Calculated properties

[PBEsol ΔSCF on r2SCAN+rVV10 geometries] O-precovered Ru(0001) (0.25 ML, hcp sites, 2×2), surface Ru atom (bonded to 9 Ru, and to Cl of the adsorbate; 1.2 Å below the adsorbate-free surface's top heavy atom; one of 3 alike) beside reacted GeCl4 (split into Cl2Ge (on O and Ru) and 2 × Cl (on Ru)), adsorbate coverage of 0.99 per nm² (remark: its lab check passed, but had no case like this; other products may be lower): Fermi-referenced Ru 3d5/2 XPS binding energy calibrated to a single measured peak = 279.72 eV, Ru 3d5/2 core-level shift with respect to the substrate line = -0.27 eV
[binary-encounter-Bethe (BEB) theory on Hartree-Fock orbitals with an ωB97M-V threshold] gaseous Mo(CF3)Cl5, name: pentachloro(trifluoromethyl)molybdenum (remark: not checked against measurements; Hartree-Fock's electronic state may differ from DFT's): total electron-impact ionization cross section Q_ion(12 eV) = 0.195 Å², total electron-impact ionization cross section Q_ion(15 eV) = 1.68 Å², total electron-impact ionization cross section Q_ion(20 eV) = 6.11 Å², total electron-impact ionization cross section Q_ion(30 eV) = 13.2 Å², total electron-impact ionization cross section Q_ion(50 eV) = 19.8 Å², total electron-impact ionization cross section Q_ion(70 eV) = 21.6 Å²
[HSE06//r2SCAN+rVV10] Ru/AlN(10-10) (single adatom, bare surface) (remark: the same calculation in r2SCAN+rVV10 missed its lab check on barriers; functionals disagree on its spin): surface migration energy by the hopping mechanism, second easiest direction = 1.058 eV
[HSE06 (partly with r2SCAN force constants) + T-matrix and Boltzmann transport] BN (space group F-43m), P on B's site, charge +1, 1 unpaired electron, no free-carrier scattering, 1e20 defects/cm³ (remark: the same calculation in r2SCAN missed its lab check on dopants that give free carriers; the defect's scattering is probably a little low; leaves out scattering by the defect's spin or reorientation): avg. phonon-defect relaxation rate 1/τ_def (f = 3 THz) = 0.10 ns⁻¹, avg. phonon-defect relaxation rate 1/τ_def (f = 4 THz) = 0.34 ns⁻¹, avg. phonon-defect relaxation rate 1/τ_def (f = 6 THz) = 2.1 ns⁻¹, avg. phonon-defect relaxation rate 1/τ_def (f = 8 THz) = 9.4 ns⁻¹, avg. phonon-defect relaxation rate 1/τ_def (f = 12 THz) = 160 ns⁻¹, avg. phonon-defect relaxation rate 1/τ_def (f = 16 THz) = 120 ns⁻¹
[GGA-PBEsol] germanium (100)-(2×1) surface with one OH group and one hydrogen atom per dimer and the groups lined up on one side of the row, band of the Mo-Cl stretch of Cl bonded to Mo (mixed with the skeletal bend at Mo bonded to Cl and three O; one mode per cell) at the reacting site after the step O-H* + MoO2Cl2 → O-MoO2Cl* + HCl, 1.3 nm² per periodic cell (remark: the product may have lower forms): average length of the stretching bonds = 2.309 Å
[r2SCAN+rVV10] OH-covered SiO2 (101) surface (α-cristobalite model) with 4.9 (Si-O)3Si-OH groups per nm², etch step (*O)2(*S)SiF + HF(g) + H2O(g) → (*O)(*S)SiF2 + *OH + H2O(g) (HF breaking the Si-O back bond, with H2O as the proton's relay; S in place of one of the site's O neighbours), 1.63 nm² slab cell (remark: not checked against measurements): total co-adsorption energy of the two molecules in the initial state, negative for binding = -1.31 eV, E_rxn, isolated reactants to isolated products = 0.03 eV, ΔE_rxn (separated reactants → separated products, most favourable site found) = -0.34 eV, reaction energy with products still adsorbed, relative to the separated reactants = -0.42 eV
[r²SCAN] wurtzite GaN (space group P63mc), Au on Ga's site (remark: the spin is unsure): number of singly occupied orbitals in the +1 charge state = 3, number of singly occupied orbitals in the -1 charge state = 1, number of singly occupied orbitals in the -2 charge state = 0.0, Au site-projected magnetic moment inside the PAW augmentation sphere, defect charge +1 = 0.74 Bohr magnetons, Au site-projected magnetic moment inside the PAW augmentation sphere, defect charge -1 = 0.28 Bohr magnetons
[rev-vdW-DF2] reaction IrCp(CO)2(g) + 1/4 CH3OH(g) → Ir(s) + CpH(g) + 9/4 CO(g) (remark: this method missed its lab check, putting depositions too far uphill): ΔE_elec of reaction = 1.56 eV, Gibbs free energy of reaction at 200 °C and 1 bar partial pressure of each gas = 0.03 eV, Gibbs free energy of reaction at 300 °C and 1 bar partial pressure of each gas = -0.26 eV, Gibbs free energy of reaction at 400 °C and 1 bar partial pressure of each gas = -0.54 eV
[rev-vdW-DF2//r2SCAN+rVV10] α-AlF3(11-20), reaction Al* + 3 F* + 2 CH4(g) → Al vacancy + AlF(CH3)2(g) + 2 HF(g) at a top Al atom (originally bonded to 5 F), 1.39 nm² cell (remark: r2SCAN+rVV10 missed its lab check on which materials etch): overall reaction energy, normalized per atom removed = 7.15 eV
[PBE0-D3(BJ)//ωB97X-D3(BJ)] gas-phase oxidative addition Ir(MeCp) + SiH2Cl2 → IrH(SiHCl2)(MeCp) (remark: the same calculation in ωB97M-V missed its lab check on transition metals' reaction enthalpies; strong spin-orbit coupling is left out): Δ_rH(298 K) = -362.9 kJ/mol
[transition-state theory on r2SCAN+rVV10] Si27C18O45H54 model of porous organosilicate glass (SiCOH) with two methyls for every three silicon atoms, reaction Si-CH3 + H2O → Si-OH + CH4 of one molecule with one Si-CH3 bond, one bond chosen for product stability, 1.84 Å long, coordination 3 O + 1 C at the attacked Si and 3 H + 1 Si at the leaving C, angles to the bond at that C 110°, 111°, 111° (remark: not checked against measurements; the glass is a bond-switching model; no tunnelling or back reaction): lg A at 900 °C (prefactor A in s⁻¹, incl. ZPVE contribution) = 12.1
[PBEsol on HSE06 geometries] wurtzite ZnO (space group P63mc), N on O's site next to a vacancy of Zn, charge 0, spin 1/2, about C1 symmetry, nucleus: O with 1 N at 1.37 Å and 2 Zn at 2.06 to 2.07 Å, part of the defect, 1.37 Å from the atom with the most spin (remark: this charge is never the stable one): isotropic hyperfine interaction with the oxygen-17 nucleus = -20.6 MHz, uniaxial hyperfine constant b of the oxygen-17 nucleus (A∥ = a + 2b) = -41.3 MHz, eQV_zz/h at the ¹⁷O nucleus = -10.4 MHz, site spin magnetisation (Voronoi-cell integration) = 0.243 electrons
[LAK on r2SCAN geometries] a-In–Ga–Zn–O with cation ratio In:Ga:Zn = 4:2:3, O atom (bonded to 2 In, 1 Ga and 1 Zn; 2.76 Å from the defect) at interstitial H (charge +1; as a hydroxyl; nearest metals Zn at 2.2 Å, Zn at 2.6 Å, In at 2.6 Å, In at 2.7 Å and In at 2.8 Å) (remark: such values missed their lab check; a learned potential made the glass): C_Q (e²qQ/h) of ¹⁷O = 3.07 MHz
[ωB97M-V without VV10//ωB97X-D3(BJ)] gaseous Ru(OH), name: hydroxoruthenium: dipole moment μ = 3.31 D
[PBE0-D3(BJ) on r2SCAN+rVV10 geometries] glassy TiO2, reaction Ti-O + NH3 → Ti-NH2 + H-O of one molecule with one Ti-O bond, representative scissile bond of 1.82 Å, attacked Ti center 5-fold coordinated by O, departing O 2-fold by Ti with a bond angle of 146° (remark: barely checked against measurements; a learned potential made the glass; other bonds change too; probably about 0.2 eV too low, to judge by coupled cluster on molecules; the search is unsure in glasses with a metal; the attacked bond doesn't fully break): ΔE‡ (relative to the separated gas molecule and glass) = 2.12 eV, E_a (from the molecule's lowest state next to the bond) = 1.00 eV
[PBEsol ΔSCF on HSE06 geometries] a-HfO2/a-InGaZnO4 stack, Ga atom (bonded to 5 O at 1.83 to 2.04 Å; 2.6 Å from the defect's centre; 1.0 Å into the amorphous InGaZnO4 from the interface) at interstitial H (charge +1; 0.5 Å into the amorphous HfO2 from the interface) in a stack (remark: atoms' shifts narrowly missed their lab check; one small model of the interface): ΔBE (Ga 2p, same atom, with defect minus without) = 0.58 eV, contribution of initial-state effects to the gallium 2p XPS shift compared with the same atom without the defect = 0.55 eV, final-state relaxation contribution to the Ga 2p BE shift vs. the same atom with no defect = 0.03 eV
[optB88-vdW//rev-vdW-DF2] Al3Ta (space group I4/mmm), (112) surface, axes: 3.8 × 3.8 × 8.6 Å (remark: not checked against measurements): work function Φ = 4.51 eV [experimental value: Al3Ta (phase not stated): work function = 3 eV (1500 K, approximate)]
[ωB97M-V/SMD//B3LYP-D4] Si–Cl bond cleavage in Si(OH)3-Cl by F⁻ in aqueous solution, 3 additional explicit water molecules, 1 M etchant, associative mechanism (remark: this method missed its lab check; the change with temperature is unreliable): effective activation Gibbs energy at 80 °C (maximum rise above the lowest preceding minimum, reactants included) = 35.8 kJ/mol, log10 of the pseudo-first-order Eyring rate constant per bond in s⁻¹ at 80 °C and 1 mol/L etchant = 7.6
[rev-vdW-DF2] CH3 adsorbed on the Mo(321) surface: closest C(ads)–Mo(surf) contact = 2.23 Å, longest C-H bond length in the adsorbate = 1.13 Å
[optB88-vdW//r2SCAN+rVV10] bare copper(111), HfI4 adsorbed on a full inhibitor layer of acetic acid (bound by AcOH → C2H3O2* + ½ H2; 6.7 per nm²), in-plane cell area 1.48 nm² (remark: not checked against measurements): adsorption energy for molecular (undissociated) adsorption, negative if favorable = -0.58 eV
[r2SCAN+rVV10] B3-type GaN with cation-site occupancies of 25% Mg and 25% Si, stress-free, Ga24Mg12Si12N48 SQS supercell, one configuration: effective coordination number (ECN) of N = 3.5, mean N bond length = 1.886 Å
[scalar-relativistic LDA] an isolated pair of neutral F and Ta atoms, lowest electronic state found, relative to the separate atoms (remark: not checked against measurements): pair interaction energy at an interatomic distance of 0.5 Å = 945.9 eV, pair interaction energy at an interatomic distance of 0.6 Å = 511.2 eV, pair interaction energy at an interatomic distance of 0.7 Å = 281.9 eV
[r2SCAN+rVV10] clean GaN(0001)-(2×2) with Ga adatoms, neutral O atom on N's site, in-plane supercell area 1.05 nm² (remark: this method missed its lab check; may include the trapping of the dopant's carrier; the polar slab has an unscreened field): segregation energy from the 6th to the 2nd atomic layer, negative if favorable = -1.53 eV, energy change on moving the atom from the sixth to the fourth layer = -0.26 eV
[harmonic transition-state theory on optB88-vdW//rev-vdW-DF2] Cp–SiH2 bond scission in adsorbed cyclo[CH(SiH2)CHCHCHCH] on Ni-terminated δ-Ni2Si(100) (both fragments adsorbed, axes b < a < c) (remark: the same calculation in rev-vdW-DF2 missed its lab check on barriers; no saddle, as the path falls straight to the products): 200 °C forward rate constant, log10(k/s⁻¹) = 7.5, 300 °C forward rate constant, log10(k/s⁻¹) = 8.7, 400 °C forward rate constant, log10(k/s⁻¹) = 9.5, 300 °C reverse rate constant per site at unit coverages, log10(k/s⁻¹) = 8.7
[r2SCAN+rVV10] polar orthorhombic (Pca21) Hf0.5Zr0.5O2 with Ga on 12.5% of the cation sites and compensating vacancies on 3.12% of the O sites, (111) film at 0% biaxial strain, one quasi-random Hf14Zr14Ga4O62 cell: mean BEC of Ga = 3.44 e, mean BEC of Hf = 5.16 e, mean BEC of Zr = 5.25 e, mean BEC of O = -2.57 e
[HSE06 + one-dimensional multiphonon theory] 4H-SiC (space group P63mc), interstitial Ir, net spin 1 μB at charge 0 and 0 μB at charge -1 (remark: from an extrapolated curve; other routes probably dominate; such values missed their lab check badly, and real capture can be far faster): hole-capture cross section of the -1 charge state at 300 K, direct multiphonon process = 1.6e-22 cm², hole-capture cross section of the -1 charge state at 150 K, direct multiphonon process = 7.9e-23 cm², hole-capture cross section of the -1 charge state at 450 K, direct multiphonon process = 5.1e-22 cm², nonradiative hole capture coefficient at 300 K, direct multiphonon emission, for a centre initially in charge state -1 = 1.5e-15 cm³/s, apparent activation energy E_σ for hole capture at charge -1, from the cross-section near 300 K = 0.05 eV
[r²SCAN] interstitial oxygen in amorphous indium zinc oxide (In:Zn = 2:1), incorporated as peroxide when the defect charge is 0, one O forming bonds of 2.11 and 2.23 Å to In, the other of 1.97 Å to Zn and 2.20 Å to In (remark: a learned potential made the glass; not checked against measurements, and a related check on crystals missed; a single hole may be bound too weakly; one site in one model): (0/-) acceptor level below the conduction band = 0.11 eV, (-/2-) double acceptor level below the conduction band = 0.51 eV, (0/-) acceptor level above the valence band = 0.83 eV, (-/2-) double acceptor level above the valence band = 0.44 eV
[r2SCAN+rVV10//rev-vdW-DF2] Ir(acac)(CO)2 adsorbed on Si-terminated IrSi(011) (axes b < a < c), acac: acetylacetonate (remark: the same calculation in rev-vdW-DF2 missed its lab check on binding energies): adsorption free energy in the harmonic approximation at 200 °C and 10 Pa = -1.87 eV, adsorption free energy in the harmonic approximation at 300 °C and 10 Pa = -1.57 eV, adsorption free energy in the harmonic approximation at 400 °C and 10 Pa = -1.26 eV
[r²SCAN] vacancy left by removing one Si atom from the Si-terminated (021) surface of C49 HfSi2, unreconstructed (remark: not checked against measurements; another, rearranged cut of this plane is lower; this ideal face wouldn't be stable in equilibrium): E_f^eff at 300 °C (relative to stoichiometric bulk) = 0.54 eV
[LAK on r2SCAN geometries] a-In–Ga–Zn–O with cation ratio In:Ga:Zn = 1:3:6, O atom (neighbours Ga at 1.79 Å (which has 3 O), Ga at 1.83 Å (4 O), Zn at 2.10 Å (5 O); 3.11 Å from the defect) at an O vacancy (charge +1; the missing O was bonded to 1 Ga and 3 Zn; nearest metals Zn at 2.1 Å, Zn at 2.2 Å, Zn at 2.5 Å, Ga at 2.5 Å and Ga at 3.1 Å) (remark: not checked against measurements; a learned potential made the glass; this form is never the stable one in HSE06): isotropic component of the ¹⁷O hyperfine tensor = -49.5 MHz, smallest-magnitude ¹⁷O A-tensor principal component = -36.8 MHz, oxygen-17 principal hyperfine parameter A of intermediate magnitude = -37.0 MHz, ¹⁷O hyperfine tensor eigenvalue of greatest magnitude = -74.7 MHz
[RPBE//r2SCAN+rVV10] (100) HfF4 with one additional HfF4 unit, reaction Hf(C2H5)* + 3 F* → HfF3(C2H5)(g) at the added Hf atom (originally bonded to 6 F), 1.52 nm² slab cell (remark: not checked against measurements): energy required for desorption of the etch product = -0.27 eV
[r2SCAN ΔSCF on HSE06+D3(BJ) geometries] a-HfO2 on monolayer WSe2, Hf atom (bonded to 8 O at 2.06 to 2.31 Å; 5.6 Å into the amorphous HfO2 from the interface) in a stack (remark: atoms' shifts narrowly missed their lab check; one small model of the interface; the frozen core made Hf's shifts 21% too large in test molecules): ΔBE(Hf 4f) vs. the amorphous HfO2 interior mean = 0.42 eV